{"compound": "mercury(II) fluoride (HgF₂)", "space_group": "P4₂/mnm", "method": "r²SCAN+rVV10", "magnetic moment per atom [μ_B/atom]": 0.00}
{"compound": "TiSi₂O₆", "space_group": "C2", "method": "DFT (r2SCAN)", "magnetic moment per atom [μ_B/atom]": 0.00}
{"compound": "Nb₂PdSe₆", "space_group": "Cmc2₁", "method": "r²SCAN+rVV10", "magnetic moment per atom [μ_B/atom]": 0.00}
{"compound": "Ti₂Fe₄AlSiH", "space_group": "Pmmm", "method": "DFT (r2SCAN)", "magnetic moment per atom [μ_B/atom]": 0.00}
{"compound": "SrLaInSeS₃", "space_group": "Pmc2₁", "method": "r²SCAN+rVV10", "magnetic moment per atom [μ_B/atom]": 0.00}
{"compound": "AgBiCu₂₃As₇S₃₂", "space_group": "Cmm2", "method": "r²SCANh", "magnetic moment per atom [μ_B/atom]": 0.00}
{"compound": "Lu₃Hf₂N₄", "space_group": "C2/m", "method": "DFT (r2SCAN)", "magnetic moment per atom [μ_B/atom]": 0.00}
{"compound": "Cd₅Zn(OH)S₅Cl", "space_group": "Pm", "method": "HSE06+D3", "magnetic moment per atom [μ_B/atom]": 0.00}
{"compound": "YMn₂NbO₆", "space_group": "R3", "method": "DFT (r2SCAN)", "magnetic moment per atom [μ_B/atom]": 0.00}
{"compound": "NaSrTaSiO₆", "space_group": "F-43m", "method": "hybrid DFT (HSE06)", "magnetic moment per atom [μ_B/atom]": 0.00}
{"compound": "TiWGe2Sb2", "space_group": "P4mm", "method": "DFT (r2SCAN)", "magnetic moment per atom [μ_B/atom]": 0.00}
{"compound": "K₃Mo₄O₁₂", "space_group": "R-3", "method": "hybrid DFT (HSE06)", "magnetic moment per atom [μ_B/atom]": 0.16}
{"compound": "barium hexathiohypodiphosphate (Ba₂P₂S₆)", "space_group": "P-3m1", "method": "r²SCAN+rVV10", "magnetic moment per atom [μ_B/atom]": 0.00}
{"compound": "PbSn32S7F48", "space_group": "R3", "method": "optB86b-vdW", "magnetic moment per atom [μ_B/atom]": 0.00}
{"compound": "Bi12ZnGa11O48", "space_group": "Cmmm", "method": "hybrid DFT (HSE06)", "remark": "the magnetic order is undecided", "magnetic moment per atom [μ_B/atom]": 0.01}
{"compound": "Zn₈P₁₂ON₂₄", "space_group": "P-43m", "method": "DFT (r2SCAN)", "magnetic moment per atom [μ_B/atom]": 0.00}
{"compound": "thorium oxide (ThO₂)", "space_group": "P6₃/mmc", "method": "HSE06+D3", "magnetic moment per atom [μ_B/atom]": 0.00}
{"compound": "LiTa₂N₃", "space_group": "C2/m", "method": "DFT (r2SCAN)", "magnetic moment per atom [μ_B/atom]": 0.00}
{"compound": "Sc₂FeCo₅Si₂", "space_group": "P4/mbm", "method": "DFT (r2SCAN)", "magnetic moment per atom [μ_B/atom]": 0.70}
{"compound": "NaMoO₃", "space_group": "Pnma", "method": "DFT (r2SCAN)", "magnetic moment per atom [μ_B/atom]": 0.00}
{"compound": "As₇Cl₃", "space_group": "P-3", "method": "r²SCAN+rVV10", "magnetic moment per atom [μ_B/atom]": 0.00}
{"compound": "Rb2MoS4", "space_group": "Pnma", "method": "r²SCAN+rVV10", "magnetic moment per atom [μ_B/atom]": 0.00}
{"compound": "TaNb₂O₆", "space_group": "Pbcn", "method": "DFT (r2SCAN)", "remark": "the magnetic order is undecided", "magnetic moment per atom [μ_B/atom]": 0.14}
{"compound": "Zn₃BeTe₄", "space_group": "I-42m", "method": "r²SCAN+rVV10", "magnetic moment per atom [μ_B/atom]": 0.00}